Computed values

With GW (G0W0@PBE), we obtain for AlPS4 (I222) a calculated direct band gap of 4.380 eV.
Calculations on Co5NiPd2 (P3m1) (-1.5% biaxial strain in the (0001) plane) with LDA yield an average volume per atom of 11 Å^3/atom.
With GW (G0W0@PBE), we obtain for GeSi3 (R3m) (at 1 GPa) a calculated direct band gap of 1.806 eV.
Calculations on InN (F-43m) with PBEsol yield a ρ_calc of 6.890 g cm⁻³, a nearest-neighbor distance averaged over all atoms of 2.160 Å, an a of 4.989 Å and a mean bond length between the In site and its 4 nearest neighbours of 2.160 Å. Experiment gives it a density of 6.97 g/cm³ (cubic, X-ray) and a = 4.98 Å (3C, 298 K).
Calculations on AlAs2Ga5P4 (P3m1) (-0.8% uniaxial strain along [11-20]) with PBE yield an a of 3.947 Å, a c of 19.65 Å, a ρ_calc of 4.087 g cm⁻³, a nearest-neighbor distance averaged over all atoms of 2.371 Å, a minimum distance from Al to its nearest neighbors of 2.414 Å and a distance from aluminum to the furthest atom in its first coordination sphere of 2.533 Å.
With PBEsol, we obtain for zinc-blende CGe (F-43m) (+2% biaxial strain in the (001) plane, other dimensions held) a strain energy of 12.26 meV per atom and a mean in-plane normal stress in the tension-positive convention of 8.065 GPa.
With r2SCAN+rVV10, we obtain for As2Nb3P2Ta (Cm) an average volume per atom of 17 Å^3/atom.
With r2SCAN, we obtain for MoP (P-6m2) (-2.4% biaxial strain in the (0001) plane) an electronic density of states near the Fermi level (within about 0.2 eV) of 0.324 states/eV per atom and a Fermi velocity averaged over the Fermi surface of 7.196 10⁵ m/s.